First-principles data

Task: estimate the r2SCAN's bands fitted to HSE06's (with spin-orbit coupling) result for double perovskite La$_{2}$MgPtO$_{6}$.
Answer: band gap of the bands used, in HSE06 with spin-orbit coupling 3.89 eV

Task: estimate the r2SCAN's bands fitted to HSE06's (with spin-orbit coupling) result for monoclinic Zn$_{3}$In$_{2}$Te$_{6}$ (space group No. 5) (temperature: 900, bands: hse06, carriers: holes, doping: 19).
Answer: band gap of the bands used, in HSE06 with spin-orbit coupling 1.32 eV

Q: What does r2SCAN's bands fitted to HSE06's (with spin-orbit coupling) give for In4Sb2S9 (space group P-3c1)?
A: The band gap of the bands used, in HSE06 with spin-orbit coupling is 1.42 eV.

Task: estimate the r2SCAN's bands fitted to HSE06's (with spin-orbit coupling) result for CdSnP$_{2}$ chalcopyrite.
Answer: band gap of the bands used, in HSE06 with spin-orbit coupling 1.41 eV

Task: estimate the r2SCAN's bands fitted to HSE06's (with spin-orbit coupling) result for trigonal LiGeSbTe$_{3}$ (space group No. 156).
Answer: band gap of the bands used, in HSE06 with spin-orbit coupling 0.63 eV

Q: What does r2SCAN's bands fitted to HSE06's (with spin-orbit coupling) give for monoclinic TaI$_{4}$ (space group No. 12)?
A: The band gap of the bands used, in HSE06 with spin-orbit coupling is 0.75 eV.

Task: estimate the r2SCAN's bands fitted to HSE06's (with spin-orbit coupling) result for α-Ag$_{3}$VO$_{4}$.
Answer: band gap of the bands used, in HSE06 with spin-orbit coupling 2.03 eV

Task: estimate the r2SCAN's bands fitted to HSE06's (with spin-orbit coupling) result for wurtzstannite Cu$_{2}$ZnSnS$_{4}$ (temperature: 600, bands: hse06, carriers: holes, doping: 19).
Answer: band gap of the bands used, in HSE06 with spin-orbit coupling 1.22 eV

Q: What does r2SCAN's bands fitted to HSE06's (with spin-orbit coupling) give for Ca3Si2P4 (space group P21/c)?
A: The band gap of the bands used, in HSE06 with spin-orbit coupling is 1.49 eV.

Task: estimate the r2SCAN's bands fitted to HSE06's (with spin-orbit coupling) result for orthorhombic Sr$_{5}$Sn$_{2}$P$_{6}$ (space group No. 55).
Answer: band gap of the bands used, in HSE06 with spin-orbit coupling 1.02 eV

Q: What does r2SCAN's bands fitted to HSE06's (with spin-orbit coupling) give for Hg2GeSe4 (space group I-4)?
A: The band gap of the bands used, in HSE06 with spin-orbit coupling is 1.13 eV.

Q: What does r2SCAN's bands fitted to HSE06's (with spin-orbit coupling) give for rhombohedral Sc$_{2}$GeI$_{2}$ (space group No. 166)?
A: The band gap of the bands used, in HSE06 with spin-orbit coupling is 0.26 eV.

Q: What does r2SCAN's bands fitted to HSE06's (with spin-orbit coupling) give for PbZrO3 (space group R-3)?
A: The band gap of the bands used, in HSE06 with spin-orbit coupling is 3.61 eV.

Task: estimate the r2SCAN's bands fitted to HSE06's (with spin-orbit coupling) result for CoPSe (space group Pbca).
Answer: band gap of the bands used, in HSE06 with spin-orbit coupling 1.44 eV

Q: What does r2SCAN's bands fitted to HSE06's (with spin-orbit coupling) give for MgBeSi2P4 (space group I-4)?
A: The band gap of the bands used, in HSE06 with spin-orbit coupling is 1.94 eV.

Q: What does r2SCAN's bands fitted to HSE06's (with spin-orbit coupling) give for monoclinic ZnIn$_{2}$TeS$_{3}$ (space group No. 10)?
A: The band gap of the bands used, in HSE06 with spin-orbit coupling is 1.55 eV.

Task: estimate the r2SCAN's bands fitted to HSE06's (with spin-orbit coupling) result for 15R-ZnS (space group No. 160).
Answer: band gap of the bands used, in HSE06 with spin-orbit coupling 3.49 eV

Q: What does r2SCAN's bands fitted to HSE06's (with spin-orbit coupling) give for chalcopyrite BeGeP$_{2}$?
A: The band gap of the bands used, in HSE06 with spin-orbit coupling is 1.58 eV.

Task: estimate the r2SCAN's bands fitted to HSE06's (with spin-orbit coupling) result for orthorhombic Na$_{2}$Ga$_{2}$GeS$_{6}$ (space group No. 43).
Answer: band gap of the bands used, in HSE06 with spin-orbit coupling 3.89 eV

Q: What does r2SCAN's bands fitted to HSE06's (with spin-orbit coupling) give for tetragonal ZnBeSe$_{2}$ (space group No. 122)?
A: The band gap of the bands used, in HSE06 with spin-orbit coupling is 3.44 eV.

Q: What does r2SCAN's bands fitted to HSE06's (with spin-orbit coupling) give for Mg2CdSe3 (space group Cc)?
A: The band gap of the bands used, in HSE06 with spin-orbit coupling is 2.71 eV.

Q: What does r2SCAN's bands fitted to HSE06's (with spin-orbit coupling) give for orthorhombic AgMg$_{2}$GaSe$_{4}$ (space group No. 31) (temperature: 600, bands: hse06, carriers: electrons, doping: 19)?
A: The band gap of the bands used, in HSE06 with spin-orbit coupling is 2.48 eV.

Task: estimate the r2SCAN's bands fitted to HSE06's (with spin-orbit coupling) result for tetragonal NaAlSe$_{2}$ (space group No. 140).
Answer: band gap of the bands used, in HSE06 with spin-orbit coupling 3.21 eV

Q: What does r2SCAN's bands fitted to HSE06's (with spin-orbit coupling) give for monoclinic BiSc$_{3}$S$_{6}$ (space group No. 11)?
A: The band gap of the bands used, in HSE06 with spin-orbit coupling is 1.99 eV.